r2SCAN predicts that Tl₂CrF₅ (space group Cmcm, No. 63) has a maximum spin magnetic moment on a single atom of 2.850 μB.
PBEsol predicts that GdAuIn (space group P6̄2m, No. 189) has a maximum spin magnetic moment on a single atom of 6.960 μB.